{"compound": "ScAl3N4", "space_group": "P-43m", "method": "PBEsol", "mean atomic volume [Å³ per atom]": 11}
{"compound": "tricopper silicide (Cu3Si)", "space_group": "Fm-3m, no. 225", "method": "PBEsol", "mean atomic volume [Å³ per atom]": 12}